DFT results

Formula; Symmetry; Theory; Remark; Result
HfNbFeC; I4mm; r2SCAN meta-GGA; -; atomic volume 13.9 Å3/atom
Cu5BeTe8Cl8; #72; optB86b-vdW; the magnetic order is undecided; net magnetization 0.04 μ_B/atom